First-principles data

* Hf3CdB4Bi (P3m1, No. 156): DFT-r2SCAN theoretical bandgap 0.0 eV
* K2PtC2 (P-3m1, No. 164): DFT-r2SCAN heat of formation -0.2 eV atom⁻¹
* Ga12SbAs2P9 (Cm, No. 8): DFT-HSE06 theoretical bandgap 1.2 eV
* Fe3Pd4 (C2/m, No. 12), (112) surface: DFT-r2SCAN work function 4.7 eV
* divanadium pentoxide (V2O5) (P4, No. 75): DFT-r2SCAN magnetic moment per atom 0.0 μB per atom
* Mn2Ti2F15 (P2_1, No. 4): r2SCAN+U+rVV10 B_0 23 GPa
* Li3MnScTiO6 (C2, No. 5): r2SCAN+U density 3.75 g/cm³, energy relative to competing phases 39 meV atom⁻¹
* NaTcO3 (P21/m), (100) surface: DFT-r2SCAN work function 2.1 eV
* In18Ga17Sn2P35 (Pmm2, No. 25), NM calculation: r2SCANh heat of formation -0.4 eV atom⁻¹
* Mn2As (P4/nmm): DFT-r2SCAN heat of formation -0.4 eV atom⁻¹
* RhPdAuIn2 (Cmmm, No. 65), (511) surface: DFT-r2SCAN (remark: on (511), nearest to Rh) r2SCAN E_act for surface dissociation of H2 (gas-phase initial state) 0.05 eV
* Ba2Sr2Cu2MgScO5TeSeF (Pmma, No. 51): HSE06+D3 heat of formation -2.6 eV atom⁻¹
* Gd3LuPa4O16 (P-4m2, No. 115): DFT-HSE06 theoretical bandgap 4.3 eV
* Mg2Ni2Ta2O9 (Pbcn): r2SCAN+U B_0 172 GPa
* Sc6Ti3C8 (P-31m, No. 162): DFT-r2SCAN heat of formation -0.6 eV atom⁻¹
* Rh11PdIn20Ga4Te4 (Amm2): DFT-r2SCAN shear modulus 44 GPa, modulus of elasticity 115 GPa
* Ag(S8)2(AsF6) (C2/c, No. 15): DFT-HSE06 theoretical min. direct gap 3.66 eV
* NaMgSbO4 (Pbcn, No. 60): DFT-HSE06 theoretical min. direct gap 4.53 eV, theoretical band gap including spin-orbit coupling 4.53 eV
* CsGaTe2 (I4/mcm, No. 140), (110) surface: r2SCAN+rVV10 (remark: about 1.3 eV more on a face of like energy) VBM depth below vacuum (semi-local functional) 2.98 eV, semilocal EA 1.74 eV
* Ni25Bi15S16 (Pm): r2SCAN+rVV10 heat of formation -0.3 eV atom⁻¹
* LaGdO3 (Pnma), (110) surface: DFT-r2SCAN E_surf 1.2 J/m^2
* Ta3Te2 (I4/mmm, No. 139): r2SCAN+rVV10 energy relative to competing phases 16 meV atom⁻¹, electronic density of states at the Fermi level N(E_F) 0.45 per eV per atom
* ZrNi4Zn (F-43m): DFT-r2SCAN heat of formation -0.4 eV atom⁻¹
* La15AgO24 (I4/m): DFT-HSE06 theoretical bandgap 2.5 eV
* yttrium oxyorthogermanate (Y2GeO5) (C2/c, No. 15), (20-1) surface: DFT-r2SCAN E_surf 1.1 J/m^2
* Mg2Be6Te3Se5 (P1): r2SCAN+rVV10 magnetic moment per atom 0.0 μB per atom
* Ta3WCo8BeGa3 (Pm-3m, No. 221): DFT-r2SCAN root-mean-square band velocity at E_F 4.87 10⁵ m/s, plasma frequency for light polarized along a 3.03 eV, ω_p (E ∥ b) 3.03 eV, ħω_p,c 3.03 eV
* Cd2NbSbO7 (P4_122, No. 91): DFT-r2SCAN magnetic moment per atom 0.0 μB per atom
* Os2SiS3 (P-1, No. 2): r2SCAN+rVV10 magnetic moment per atom 0.0 μB per atom
* ferric antimonate (FeSbO4) (P2/c, No. 13): DFT-HSE06 theoretical bandgap 3.8 eV
* Pb2NiF6 (P4_2/ncm, No. 138), ion: F, by: vacancy, directions: 3: r2SCAN+U (on a learned potential's structures, which DFT didn't relax again where its forces were small, with any size correction from that potential's own relaxations) 3D F vacancy migration barrier 0.83 eV
* CuIn3Se5 (Pm, No. 6): r2SCAN+rVV10 heat of formation -0.6 eV atom⁻¹